When Mg2ZnS3 (010) [Cc] (MgZnS2 termination above Mg2S2, from the bulk band edges) is calculated with DFT (r2SCAN), the E_vac − E_VBM is 6.7 eV. We ran hybrid DFT (HSE06) on ordered Mg0.75Cd0.25O (100) [Pmn2_1] (O termination above 2 Mg, from the bulk band edges) and found that its E_vac − E_VBM is 6.9 eV. We ran DFT (r2SCAN) on ordered ZnTe0.2Se0.8 (01-120) [R3m] (Zn5TeSe4 termination above Zn5TeSe4, from the bulk band edges) and found that its E_vac − E_VBM is 5.1 eV. When the (102) surface of PbS3 [P21/m] (ending in Pb (out of PbS) over S (out of PbS) and S, from the bulk band edges) is calculated with r²SCAN+rVV10, the E_vac − E_VBM is 4.5 eV. When ordered Mg0.125Cd0.875Te (210) [F-43m] (a half-occupied layer of Te termination above 4 Cd, from the bulk band edges) is calculated with r²SCAN+rVV10, the E_vac − E_VBM is 6.1 eV. We ran hybrid DFT (HSE06) on MgCdZn2Se4 (001) [I-42m] (a half-occupied layer of Zn termination above 2 Se, from the bulk band edges) and found that its E_vac − E_VBM is 6.2 eV. We ran hybrid DFT (HSE06) on ordered Mg0.5Hg0.5S (11-20) [R3m] (MgHgS2 termination above MgHgS2, from the bulk band edges) and found that its E_vac − E_VBM is 6.3 eV. We ran DFT (r2SCAN) on LaSiO3F (10-10) [P-62c] (2 O termination above 2 La, from the bulk band edges) and found that its E_vac − E_VBM is 6.2 eV. When Sr5Cu2O8 (100) [I4/mmm] (Sr2O2 termination above Sr2O2, from the bulk band edges) is calculated with hybrid DFT (HSE06), the E_vac − E_VBM is 4.4 eV. We ran r²SCAN+U on MnInGaF6 (0001) [P312] (a half-occupied layer of In termination above 3 F, from the bulk band edges) and found that its E_vac − E_VBM is 6.0 eV. When the (100) surface of Ba2CaMoO6 [Fm-3m] (ending in O over 2 Ba, from the bulk band edges) is calculated with DFT (r2SCAN), the E_vac − E_VBM is 4.7 eV. When the (001) surface of YBiO4 [P2/c] (ending in half a plane of O over half a plane of O, O and YBi, from the bulk band edges) is calculated with DFT (r2SCAN), the E_vac − E_VBM is 7.9 eV. When Y6TeO12 (0001) [R-3] (3 O termination above 3 O and 3 Y, from the bulk band edges) is calculated with DFT (r2SCAN), the E_vac − E_VBM is 6.5 eV. When thulium orthovanadate (101) [I4_1/amd] (Tm termination above 2 O, from the bulk band edges) is calculated with DFT (r2SCAN) (remark: 4f levels left out), the E_vac − E_VBM is 6.2 eV. We ran r²SCAN+U on NiTi2O5 (110) [Cmcm] (2 O termination above O, from the bulk band edges) and found that its E_vac − E_VBM is 6.5 eV. We ran r²SCAN+rVV10 on CaZn2Sb2 (0001) [P-3m1] (Zn termination above Sb, from the bulk band edges) and found that its E_vac − E_VBM is 4.4 eV.